Computed values

| Crystal | Symmetry | Case | Theory | Remark | Result |
|---|---|---|---|---|---|
| Cs2PtHgBr6 | I4/mmm | - | PBEsol | - | calculated band gap 0.61 eV |
| In4Al3P4As3 | Cm | Si substituting for As (site 2 of 3), 1 in 9 | PBEsol | - | substitution energy 1.50 eV |
| SmPdP | P6_3/mmc | - | r2SCAN | - | volume 20.3 Å³/atom |
| Nb3WMo2 | Cmmm | neutral Nb vacancy (next to 6 Mo and 2 Nb), 24 atoms/cell | r2SCAN | - | density of states within about 0.4 eV of the Fermi level 0.784 states/eV per atom |
| BaPt4B4 | I4/m | (001) surface, 3.5 Å film | r2SCAN | - | density of states within about 0.2 eV of the Fermi level 0.281 states/eV per atom |
| MnCr2Se4 | P-1 | neutral Mn vacancy, 28-atom cell, from the pure elements | MACE-MPA-0 (machine-learned potential) | doubtful | formation energy 0.41 eV |
| rock-salt ScN | - | - | r2SCAN | - | density of states within about 0.4 eV of the Fermi level 0.016 states/eV per atom |
| Pd4Cu5 | Immm | neutral Cu-on-Pd antisite defect, 27 atoms/cell | r2SCAN | - | mean outward shift of the defect site's first shell of neighbours -0.031 Å; largest shift of a host atom 0.073 Å |
| CsTiSeS2 | P-1 | (110) surface plane, 10.3 Å thick layer | HSE06 | - | electron affinity 3.36 eV |
| Pd5SnSe2 | - | neutral Sn-on-Se antisite defect in a sheet, 32-atom supercell, elemental reference states | PBEsol | - | formation energy 0.24 eV |
| CaMgCu | P-62m | - | SevenNet-l3i5 (machine-learned potential) | - | formation energy -0.14 eV/atom |
| TiW | Pmmn | - | r2SCAN | - | density of states within about 0.4 eV of the Fermi level 1.121 states/eV per atom |